Calculated properties

α-cristobalite SiO2(101) with 4.9 single silanols per nm², band of the O-H stretch of hydrogen-bonded OH bonded to Hf and Si (one mode per cell) at the reacting site before the step O-HfCl3* + MeNH2 → O-HfCl2(NHMe)* + HCl (earlier: HfCl4 binds at O-H and loses Cl as HCl), 1.6 nm² cell by r2SCAN+rVV10 => mean bond distance of the stretching bonds 0.978 Å, Cartesian harmonic force constant k coupling the two atoms along their bond 42.9 eV/Å², hydrogen-to-oxygen distance in the hydrogen bond 2.15 Å